Calculated properties

* ScAlAs2S8 (space group P-4, no. 81): r2SCAN+D3(BJ)-ATM CBM effective mass 0.69 m₀
* AuGaGeSe4 (space group C2, no. 5): HSE06 hybrid DFT CBM effective mass 0.15 m₀
* YInGaN3 (yttrium indium gallium nitride) (space group P21, no. 4): r2SCAN meta-GGA CBM effective mass 0.34 m₀
* Mg2Cd2S3Se (space group Cm, no. 8): r2SCAN meta-GGA CBM effective mass 0.21 m₀